| formula | case | method | remark | core-level Al 2p3/2 binding-energy shift (relative to the substrate's own line) [eV] |
|---|---|---|---|---|
| bare a-Al$_2$O$_3$ | surface Al atom (bonded to 3 O, and to F of the adsorbate; 0.6 Å below the adsorbate-free surface's top heavy atom) beside reacted HF (split into F (on Al) and H (on O)), surface concentration Γ = 0.90 nm⁻² | HSE06 ΔSCF on r2SCAN+rVV10 geometries | its lab check passed, but had no case like this; one small patch, and a learned potential made the glass; other products may be lower | 0.46 |